formula & space group & functional & result \\
\hline
RuNaBr$_{6}$ & P4$_{2}$/m, tetragonal & r2SCAN+rVV10 & distance between the nearest ruthenium and bromine atoms 2.47 angstrom; distance between the nearest sodium and bromine atoms 2.89 angstrom \\
RhSi$_{3}$P$_{3}$ & P2$_{1}$, monoclinic & r²SCAN & distance between the nearest silicon and phosphorus atoms 2.24 angstrom; distance between the nearest rhodium and silicon atoms 2.29 angstrom \\
Sc6CuIn2 & P-62m & r²SCAN & distance between the nearest scandium and copper atoms 2.67 angstrom; distance between the nearest scandium and indium atoms 3.06 angstrom \\
VRbBr$_{5}$ & Imm2, orthorhombic & r2SCAN+U+rVV10 & distance between the nearest vanadium and bromine atoms 2.34 angstrom; distance between the nearest rubidium and bromine atoms 3.32 angstrom \\
Ce4ThO10 & I4/m & r²SCAN & distance between the nearest cerium and oxygen atoms 2.36 angstrom; distance between the nearest thorium and oxygen atoms 2.40 angstrom \\
PtIrRh & P3m1, trigonal & r²SCAN & distance between the nearest rhodium and iridium atoms 2.65 angstrom; shortest Pt–Pt distance 2.73 angstrom \\
Sn$_{3}$Pd$_{4}$CaBa$_{2}$ & P-4m2, tetragonal & r²SCAN & distance between the nearest palladium and tin atoms 2.70 angstrom; distance between the nearest calcium and palladium atoms 2.86 angstrom; distance between the nearest barium and palladium atoms 3.55 angstrom \\
La2Cu4AlSi3 & P-4m2 & r²SCAN & distance between the nearest copper and silicon atoms 2.43 angstrom; distance between the nearest copper and aluminum atoms 2.47 angstrom; distance between the nearest lanthanum and silicon atoms 3.15 angstrom \\
Fe$_{4}$VTi$_{5}$ & P4/mmm, tetragonal & r²SCAN & distance between the nearest titanium and iron atoms 2.55 angstrom; distance between the nearest titanium and vanadium atoms 2.70 angstrom \\
YZnAl & P63/mmc & r²SCAN & distance between the nearest zinc and aluminum atoms 2.56 angstrom; distance between the nearest yttrium and zinc atoms 3.14 angstrom \\
In$_{2}$AuMg$_{2}$ & I4/mmm, tetragonal & r²SCAN & distance between the nearest magnesium and gold atoms 2.81 angstrom; shortest In–In distance 3.18 angstrom \\
BiPtAs & P2$_{1}$3, cubic & r²SCAN & distance between the nearest platinum and arsenic atoms 2.55 angstrom; distance between the nearest bismuth and arsenic atoms 2.73 angstrom \\
Ga$_{2}$SrGeO$_{6}$ & C2/c, monoclinic & r²SCAN & distance between the nearest germanium and oxygen atoms 1.73 angstrom; distance between the nearest gallium and oxygen atoms 1.83 angstrom; distance between the nearest strontium and oxygen atoms 2.44 angstrom \\
Ca$_{2}$Ge$_{2}$Bi & P4/mbm, tetragonal & r2SCAN+rVV10 & shortest Ge–Ge distance 2.47 angstrom; distance between the nearest germanium and bismuth atoms 3.06 angstrom; distance between the nearest calcium and germanium atoms 3.13 angstrom \\
Lu4Zr3O12 & P-1 & r²SCAN & distance between the nearest zirconium and oxygen atoms 2.06 angstrom; distance between the nearest lutetium and oxygen atoms 2.15 angstrom \\
Ga$_{3}$AuZr$_{2}$ & Cm, monoclinic & r²SCAN & distance between the nearest gold and gallium atoms 2.50 angstrom; shortest Ga–Ga distance 2.51 angstrom; distance between the nearest zirconium and gallium atoms 2.90 angstrom \\
C$_{6}$H$_{10}$N$_{2}$O$_{2}$ & P-1, triclinic & r2SCAN+rVV10 & distance between the nearest hydrogen and nitrogen atoms 1.02 angstrom; distance between the nearest carbon and hydrogen atoms 1.09 angstrom; distance between the nearest carbon and oxygen atoms 1.24 angstrom; distance between the nearest carbon and nitrogen atoms 1.33 angstrom \\
Al$_{3}$PdIr$_{2}$ & P4/mmm, tetragonal & r²SCAN & distance between the nearest iridium and aluminum atoms 2.59 angstrom; distance between the nearest palladium and aluminum atoms 2.66 angstrom \\
Ni$_{15}$MnAs$_{4}$ & P4/mmm, tetragonal & r²SCAN & distance between the nearest nickel and arsenic atoms 2.48 angstrom; shortest Ni–Ni distance 2.50 angstrom; distance between the nearest manganese and nickel atoms 2.52 angstrom \\
USr$_{2}$KO$_{5}$ & Immm, orthorhombic & r2SCAN+U & distance between the nearest uranium and oxygen atoms 2.14 angstrom; distance between the nearest strontium and oxygen atoms 2.41 angstrom; distance between the nearest potassium and oxygen atoms 3.14 angstrom \\
TaRhSn & F-43m & r²SCAN & distance between the nearest rhodium and tin atoms 2.67 angstrom; distance between the nearest tantalum and rhodium atoms 2.67 angstrom \\
Au$_{2}$Co$_{3}$La$_{8}$ & C2/m, monoclinic & r²SCAN & distance between the nearest lanthanum and cobalt atoms 2.67 angstrom; distance between the nearest lanthanum and gold atoms 3.12 angstrom \\
Al$_{4}$Zn$_{3}$CuCa$_{2}$ & P-4m2, tetragonal & r²SCAN & distance between the nearest copper and aluminum atoms 2.49 angstrom; distance between the nearest zinc and aluminum atoms 2.49 angstrom; distance between the nearest calcium and zinc atoms 3.20 angstrom \\
Ga$_{3}$Au$_{4}$ & I4/mmm, tetragonal & r²SCAN & distance between the nearest gold and gallium atoms 2.53 angstrom \\
In$_{11}$K$_{8}$ & R-3c, rhombohedral & r²SCAN & shortest In–In distance 2.96 angstrom; distance between the nearest potassium and indium atoms 3.61 angstrom \\
Rb$_{2}$H$_{2}$Se & C2/c, monoclinic & r2SCAN+rVV10 & shortest H–H distance 0.75 angstrom; distance between the nearest rubidium and hydrogen atoms 3.23 angstrom; distance between the nearest rubidium and selenium atoms 3.43 angstrom \\
Pb$_{4}$CaS$_{5}$ & Immm, orthorhombic & r2SCAN+rVV10 & distance between the nearest calcium and sulfur atoms 2.85 angstrom; distance between the nearest lead and sulfur atoms 2.93 angstrom \\
Zr$_{2}$CrIn$_{2}$Se$_{6}$ & C2/m, monoclinic & r2SCAN+rVV10 & distance between the nearest chromium and selenium atoms 2.59 angstrom; distance between the nearest zirconium and selenium atoms 2.68 angstrom; distance between the nearest indium and selenium atoms 3.11 angstrom \\
C12H17NO4 & P-1 & r2SCAN+rVV10 & distance between the nearest hydrogen and oxygen atoms 0.97 angstrom; distance between the nearest carbon and hydrogen atoms 1.08 angstrom; distance between the nearest oxygen and nitrogen atoms 1.23 angstrom; distance between the nearest carbon and oxygen atoms 1.34 angstrom; shortest C–C distance 1.38 angstrom \\
Pd$_{3}$Zr & P6$_{3}$/mmc, hexagonal & r²SCAN & shortest Pd–Pd distance 2.78 angstrom; distance between the nearest zirconium and palladium atoms 2.82 angstrom \\
Hf2Pd9Sb & P4/mmm & r²SCAN & distance between the nearest hafnium and palladium atoms 2.79 angstrom; shortest Pd–Pd distance 2.80 angstrom; distance between the nearest palladium and antimony atoms 2.82 angstrom \\
Nb$_{2}$YO$_{5}$N & P1, triclinic & r²SCAN & distance between the nearest niobium and nitrogen atoms 1.77 angstrom; distance between the nearest niobium and oxygen atoms 1.82 angstrom; distance between the nearest yttrium and oxygen atoms 2.26 angstrom \\